At the PBEsol level, Au3Si (Cmmm) shows an E_form of 0.13 eV atom⁻¹.
Experiment gives V3Si (Pm-3n) a formation enthalpy of -150.62 kJ/mol (298 K). At the MS-B86bl level, trivanadium silicide (Pm-3m) shows an E_form of -0.35 eV atom⁻¹.
At the HSE06 level, AlGa4PN3Sb (Cm) shows an E_form of -0.23 eV atom⁻¹.
According to HSE06, ZnCs2SiTe4 (I-42m) has an E_form of -0.73 eV atom⁻¹.
According to r2SCAN, Sr2ZnNBi (P21/m) has an E_form of -0.83 eV atom⁻¹.
According to r2SCAN+SOC, Ga2Cu2SrBa (P-3m1) has an E_form of -0.25 eV atom⁻¹.
According to SG4, SnCuAg (Cc) (remark: doubtful: it includes the strain energy of another functional's geometry) has an E_form of 0.03 eV atom⁻¹.
At the LAK level, CuNi4Zn5 (P4/mmm) (remark: doubtful: it includes the strain energy of another functional's geometry) shows an E_form of -0.15 eV atom⁻¹.
According to PET-OMat-S (machine-learned potential), Li3NbSeTe3 (R3m) has an E_form of -0.66 eV atom⁻¹.
According to LDA, BaPbTi2O6 (Pmm2) (remark: doubtful: it includes the strain energy of another functional's geometry) has an E_form of -3.11 eV atom⁻¹.
According to PET-MAD-S 1.6 (machine-learned potential), IrPt3Si2 (P-4m2) has an E_form of -0.77 eV atom⁻¹.
According to r2SCAN, RhVGe (F-43m) has an E_form of -0.49 eV atom⁻¹.